{"formula": "silver atom replacing aluminum at the Σ3 [1-10](112) symmetric tilt grain boundary in RuAl of CsCl type", "case": "Al substitutional site, 1.4 Å off the boundary plane, 1 solute/0.87 nm²", "xc": "r2SCAN", "remark": "not checked against measurements; a lower, rearranged form isn't counted; the host has moments that may be an artifact", "segregation energy relative to a substitutional site in bulk RuAl (negative = favorable segregation) [eV]": -0.63}